Simulation summary

Within r²SCAN+rVV10, Ag1 Al1 Mg1 S3 (space group C2221, #20) is found to have a heat of formation of -1.09 eV/atom.

Ca10 Co1 Cr9 O40 (space group I-4m2, #119) was studied in r²SCAN+U, where its shear modulus G equals 30 GPa and its Young modulus equals 80 GPa.

Co2 Mn1 Zn1 (space group Fm-3m, #225) was studied in r2SCAN, where its highest magnetic moment on any atom equals 3.22 Bohr magnetons, its spontaneous magnetization equals 0.00 T, its magnitude of the spin polarization at the Fermi level equals 0.00 % and its min(E_non-FM) − E_FM equals -15.6 meV per magnetic atom.

wurtzite-derived Zn2PN3(100) was studied in r2SCAN, where its surface formation energy equals 1.40 J m-2.

Within r2SCAN, Ag1 Ba3 I1 O7(100) (space group Cmcm, #63) is found to have an IP of 4.34 eV.

Within r2SCAN, Ni4 Pt2 Ta3 (space group I4/mmm, #139) is found to have a calculated bandgap energy of 0.00 eV.

Within r2SCAN, O18 Pt1 Sr6 Ti5(10-10) (space group P-3, #147) (on: cation) is found to have an E_ads (H2O, metal/metalloid ion site) of -1.00 eV.

Within r2SCAN, Al2 Ga2 Re3 Si4 Tc1(001) (space group P4mm, #99) (remark: may be polar) is found to have a surface formation energy of 1.91 J m-2.

copper(I) dicyanamide (CuC2N3) (space group Cmcm, #63) was studied in r²SCAN+rVV10, where its heat of formation equals 0.32 eV/atom.

Cu_i in Cd2 O4 Pb1 (space group Pbam, #55) was studied in r2SCAN (remark: may include the filling of a band), where its Cu–host binding energy for a single guest atom equals -0.87 eV.

Na2Fe3O6 (space group C2/m) was studied in r²SCAN+U+rVV10 (remark: the magnetic order is undecided), where its net magnetization equals 0.36 μB per atom.

Au1 Cs1 In3 Tl1 (space group P4/mmm, #123) was studied in r²SCAN+rVV10, where its D_calc equals 8.08 g/cm^3, its energy relative to competing phases equals 27 meV/atom, its atomization energy per atom equals 2.73 eV/atom and its total DOS at the Fermi energy equals 0.36 per eV per atom.